Simulation summary

neutral As atom interacting with a neutral Hg atom in vacuum, lowest electronic state found, relative to the separate atoms; scalar-relativistic PBE0 (remark: not checked against measurements); interaction energy (0.35 Å apart): 9076.0 eV; interaction energy (0.4 Å apart): 6250.8 eV; interaction energy (0.45 Å apart): 4417.3 eV; interaction energy (0.5 Å apart): 3152.4 eV; interaction energy (0.6 Å apart): 1663.4 eV; interaction energy (0.7 Å apart): 947.5 eV
a Ge dangling bond (backed by two Ge and one O) with added OH near the interface of HfO2 on Ge(001), 0.3 Å into the Ge from interface 2, the lower (001) face of Ge against HfO2; hybrid DFT (HSE06) (remark: one site in one model; the site was built around H, so may be tight; a lower structure may be missing; the passivant also bonds to other atoms; includes a wider rearrangement of the stack; not checked against measurements); passivation reaction energy (negative if exothermic) exchanging atoms with O2 molecules and H2 molecules (Fermi level at mid-gap of Ge): -3.24 eV; passivation reaction energy (negative if exothermic) from H2O, releasing 1/2 H2 (Fermi level at mid-gap of Ge): -0.63 eV
isolated slab with 6 metal-atom layers built from bulk ferroelectric Pca21 Hf0.5Zr0.5O2 in the (100) orientation, polar axis c, Hf and Zr in alternate planes, 1×2 cell, bare, doped with 1 Si for Hf per 51 Å² cell, dopants in the outermost cation layer at the face with the lower vacuum level before doping; PBEsol on r²SCAN+rVV10 geometries (remark: the same calculation in r2SCAN+rVV10 missed its lab check; the doped film is only metastable; includes the doped film's leaving its phase with the dopants in the middle); segregation energy from the film's middle (negative if favorable): -0.217 eV per Si
NH3 attack on a Si(OSiH3)F2-OSiH3 cluster representing SiO2 with Si–O bond rupture in aqueous medium, 3 further explicit waters, etchant at 1 mol/L, associative path; LC-ωPBE-D3(BJ)/SMD//B3LYP-D4 (remark: this method missed its lab check; the change with temperature is unreliable); log10 of the Eyring rate per bond in s⁻¹ (80 °C, 1 mol/L of etchant): 3.3
amorphous mixed oxide of indium, gallium and zinc in the atomic proportions 3:1:1, In atom (bonded to 6 O at 2.08 to 2.35 Å), defect-free, quenched sample 4; DFT (r2SCAN) (remark: such values missed their lab check, which had only other elements; a learned potential made the glass; the sign means little, as η is near 1); quadrupole coupling C_Q of ¹¹⁵In: 186 MHz; field-gradient asymmetry η: 0.96
gaseous ZrEtCl⁻, doublet, anion of: chloro(ethyl)zirconium; B2GP-PLYP-D3(BJ)//ωB97X-D3(BJ) (remark: spin-contaminated); electronic energy of the quartet relative to the doublet: 0.25 eV
the gas-phase insertion TiI4 + SiH2 → Ti(SiH2I)I3; ωB97X-D3(BJ); reaction entropy at 298 K and 1 bar: -137.7 J/(mol K); zero-point contribution to the reaction enthalpy: 15.3 kJ/mol
neutral Br atom interacting with a neutral Nb atom in vacuum, lowest electronic state found, classical scattering by the repulsive part of the potential, by centre-of-mass energy; scalar-relativistic ωB97M-V (remark: not checked against measurements); momentum-transfer cross section (at 100 eV): 4.78 Å²; momentum-transfer cross section (at 300 eV): 2.96 Å²; momentum-transfer cross section (at 1000 eV): 1.55 Å²; momentum-transfer cross section (at 3000 eV): 0.822 Å²
CHOH/NbSi2(10-12) (Si-terminated); rev-vdW-DF2 (remark: the surface itself rearranges); shortest bond from adsorbate C to surface Si: 1.89 Å; shortest bond from adsorbate C to surface Nb: 2.49 Å; shortest bond from adsorbate O to surface Nb: 2.19 Å; C-H bond length within the adsorbate: 1.10 Å; C-O bond length within the adsorbate: 1.45 Å; O-H bond length within the adsorbate: 1.00 Å
cubic BAs, Ru on the B site (Ru_{B}), charge +1, no free-carrier scattering, 1e20 defects/cm³; HSE06 (partly with r²SCAN force constants) + T-matrix and Boltzmann transport (remark: the same calculation in r2SCAN missed its lab check on dopants that give free carriers; from a small supercell, whose images affect the defect strongly); reduction of the lattice thermal conductivity at 300 K: 90 %; added thermal resistivity at 300 K: 5.7 m K/kW
gas-phase reaction ZnHCl → Zn + HCl; r²SCAN-D4//PBE0-D3(BJ) (remark: not checked against measurements; the program warned about an electronic state); activation enthalpy at 298 K (one step): 268.9 kJ/mol
MgAl2O4 spinel in Fd-3m, interstitial F; DD-RSH-CAM (remark: the guest may have taken a host atom's site); distance from the F atom to its nearest neighbour, Al (charge +1): 1.91 Å
gaseous AsMe2(NHMe), name: dimethyl(methylamino)arsine; ωB97X-D3(BJ); zero-point energy: 3.521 eV
α-cristobalite SiO2(101) with 4.9 single silanols per nm², Cl atom (bonded to B; accepting an H bond from O; one of 2 alike) of intact adsorbed BCl3, coverage 0.61 per nm²; r²SCAN on r²SCAN+rVV10 geometries; Bader charge of Cl (ground state): -0.70 e; Bader charge of Cl (with the core hole, counting its charge): 0.05 e; adsorbate's gain of Bader electrons with the core hole (which overstates the charge transfer): 0.10
AlMeCl2 adsorbed on bare W(110), coverage 0.88 per nm², intact; r²SCAN+rVV10 (remark: this method missed its lab check; counts from the monomer, though the vapour can be largely dimers; at best metastable, as a reacted form is lower in r2SCAN+rVV10); adsorption energy (negative if bound): -2.65 eV
ferroelectric o-phase (Pca21) HfO2 (001) layer between two grounded Mo (110) contacts, 6 cation planes thick, bcc Mo strained to fit the film, abrupt single-domain model, polarization counted from cubic fluorite; PBEsol on r²SCAN+rVV10 geometries (remark: the same calculation in HSE06 missed its lab check; the film is so thin that its interfaces distort its middle); electron barrier (interface that the polarization points away from): 1.71 eV; electron barrier (interface that the polarization points toward): 1.90 eV; hole barrier (interface that the polarization points away from): 2.73 eV; hole barrier (interface that the polarization points toward): 2.54 eV
Ge-Ge bond oxidation by aqueous H2O2 in wet etching of germanium (modeled as a Ge(GeH3)3-GeH3 cluster), 3 further explicit waters, etchant at 1 mol/L, one-step oxidation; PBE0-D3(BJ)/SMD//B3LYP-D4 (remark: this method missed its lab check); Gibbs energy of the reactant complex relative to the separated reactants (25 °C): 25.0 kJ/mol; Gibbs energy of the transition state relative to the separated reactants (2 Ge-O bonds form, Ge-Ge breaks, O-O breaks and H transfer, 25 °C): 154.1 kJ/mol; Gibbs energy of the product complex relative to the separated reactants (25 °C): -304.9 kJ/mol
SiGe etching by aqueous HF2⁻ plus NH4⁺ (cluster GeH2(SiH3)-SiH3, Ge-Si bond broken), 3 further explicit waters, etchant at 1 mol/L, its parts already together, direct path with no adduct; LC-ωPBE-D3(BJ)/SMD//B3LYP-D4 (remark: this method missed its lab check; the change with temperature is unreliable; ωB97M-V's barriers for Ge and SiGe are far above those from measured etch rates); log10 of the Eyring rate per bond in s⁻¹ (80 °C, 1 mol/L of preassociated etchant): -14.4
the aqueous cleavage of the Si-O bond of SiF3-OSiF3 (a cluster model of SiO2) by acid hydrolysis with H3O⁺, 3 further explicit waters, etchant at 1 mol/L, associative path; ωB97M-V/SMD//B3LYP-D4 (remark: this method missed its lab check; probably too high, as the hydronium must stay beside the bond); gas-phase electronic part of the Gibbs energy barrier at 25 °C: 134.5 kJ/mol; continuum solvation part of the Gibbs energy barrier at 25 °C: -132.7 kJ/mol; zero-point part of the Gibbs energy barrier at 25 °C: 4.5 kJ/mol; thermal enthalpy part of the Gibbs energy barrier at 25 °C: -5.6 kJ/mol; entropic (-TΔS) part of the Gibbs energy barrier at 25 °C: 65.7 kJ/mol
a free-standing (100) film of 8 cation layers cut from tetragonal (P42/nmc) ZrO2, indexed on a 3.6 × 3.6 × 5.2 Å cell, with 1 HF taken up on each face per 37 Å² cell; r²SCAN+rVV10 (remark: not checked against measurements); mean cation Bader charge in cation layer 1 (counted from the surface, mean of both faces): 2.66 e; mean cation Bader charge in cation layer 2 (counted from the surface, mean of both faces): 2.69 e; mean cation Bader charge in cation layer 3 (counted from the surface, mean of both faces): 2.68 e; mean cation Bader charge in cation layer 4 (counted from the surface, mean of both faces): 2.69 e
reaction Ir(EtCp)* + H* → Ir* + EtCpH* on Ir(211), EtCpH: 1-ethylcyclopentadiene; rev-vdW-DF2 (remark: the saddle is only one stage's, and another may be higher; DFT didn't follow the whole path); Ir-C distance in the transition state (breaking bond): 2.16 Å; C-H distance in the transition state (forming bond): 1.51 Å; magnitude of the transition state's imaginary frequency (rigid slab): 763 cm-1; net Bader charge on the adsorbate in the transition state: 0.05 e; zero-point correction to the forward barrier: -0.06 eV
overlayer of Cl atoms on ε-TaN(10-11) (N termination), 1.12 nm² cell; optB88-vdW//rev-vdW-DF2 (remark: not checked against measurements; the surface itself rearranges; at best metastable in rev-vdW-DF2; a forced packing, past saturation); mean formation energy per adsorbate (14.3 per nm², against Cl2(g)): -1.41 eV
amorphous Ta2O5 surface with an OH density of 4.7 nm⁻², bis(ethylcyclopentadienyl)ruthenium adsorbed on a full inhibitor layer of (dimethylamino)trimethylsilane (bound by SiMe3(NMe2) + H* → SiC3H9* + C2H7N; 3.9 per nm²), less one molecule per cell,, 1.27 nm² cell; r²SCAN+rVV10 (remark: not checked against measurements; crowded by its periodic images; one patch of a glass that a learned potential made; the slab has a lower form); molecular adsorption energy (negative if bound): -0.72 eV
a-InGaZnO4 model prepared by cooling at 3 K/ps, Zn atom (neighbours O at 1.97, 2.05, 2.14 and 2.32 Å; H at 1.65 Å; nearest metal Zn at 2.70 Å; 1.65 Å from the defect) at interstitial H (charge -1; as H on metal; nearest metals Zn at 1.6 Å, Zn at 1.8 Å, Ga at 3.0 Å, Zn at 3.4 Å and Zn at 3.4 Å); DFT (r2SCAN) (remark: such values missed their lab check; a learned potential made the glass; usually not the lowest form at this charge; includes a lasting rearrangement of the glass); quadrupole coupling C_Q of ⁶⁷Zn: 20.7 MHz; field-gradient asymmetry η: 0.67